Calculated properties

We ran PBEsol on ZrNbO4 (P-4m2, tetragonal) and found that its density of states N(E) averaged over approximately EF ± 0.2 eV is 0.634 states/eV per atom.
When PbBiFeTiO6 (Imm2, orthorhombic) (under biaxial strain of +1% in the (001) plane) is calculated with PBEsol (remark: doubtful), the directionally averaged hole effective mass (harmonic mean) is 1.845 mₑ.
When BiSbS3 (R3m) is calculated with PET-MAD-S 1.6+D3(BJ) (machine-learned potential), the E_form is -0.4 eV/atom.
When Ge3C (P3m1, trigonal) is calculated with MS2, the density of states N(E) averaged over approximately EF ± 0.2 eV is 0.116 states/eV per atom.
We ran PBEsol on a two-dimensional structure of vanadium(III) oxybromide (uniaxial Δa/a0 = +4% at fixed transverse dimensions, with a the shortest lattice vector) and found that its net spin moment is 0.7 μB/atom.
We ran r2SCAN on HfSiN2O (Cc, monoclinic) (remark: doubtful) and found that its directionally averaged hole effective mass (harmonic mean) is 1.969 mₑ.
When Sn2HfRuO6 (P4/mmm, tetragonal) (at a pressure of 16 GPa) is calculated with PBEsol, the cell volume per atom is 12 Å^3/atom.
When sodium ferrate (Cmcm, orthorhombic) ((001)-layered antiferromagnetic order) is calculated with r2SCAN, the largest atomic spin magnetic moment is 1.259 μB and the energy relative to the ferromagnetically initialized state is -6.80 meV per Fe atom.